* Si(111), with one H on each top Si atom, etch step (*Si)SiCl3 + Cl(g) → *Si• + SiCl4(g) (Cl• breaking the last Si-Si back bond; once the site has reacted with 2 HCl), 1.15 nm² cell: rev-vdW-DF2//r2SCAN+rVV10 (remark: not checked against measurements; without the halogen atom's spin-orbit coupling) ΔE_ads before reaction (negative if bound) -0.44 eV
* α-cristobalite SiO2(101) surface with a single-silanol density of 4.9 nm⁻², reaction O-HfI3* + H2O → O-HfI2(OH)* + HI (co-reactant's ligand exchange; following O-H* + HfI4 → O-HfI3* + HI; the grafted Hf is bonded to one O and one OH of the surface), surface cell area 1.63 nm²: HSE06-D3(BJ)//r2SCAN+rVV10 (remark: not checked against measurements) adsorption energy of the reactant before it reacts (negative values mean binding) -1.16 eV, overall reaction energy, from separated reactants to separated products 0.24 eV, energy of reaction from isolated reactants to adsorbed products, before any product desorbs -0.24 eV, E_des (product) 0.47 eV